Within r²SCAN+rVV10, C₂₄H₂₄N₁₀O₂Pd in P1̄ is found to have an electron effective mass at 23° from [110] of 0.99 m0, an electron effective mass at 12° from [11̄1] of 1.9 m0 and an electron effective mass at 14° from [101̄] of 3.4 m0. Within r²SCAN+rVV10, C₈H₈N₁₈O₈ in P1̄ is found to have an electron effective mass at 15° from [101̄] of 29 m0.